First-principles data

wurtzite zinc(II) sulfide, +1% biaxial strain in the (0001) plane; Stillinger-Weber (force field); strain energy per atom: 1.178 meV/atom; mean biaxial stress (tension positive): 0.930 GPa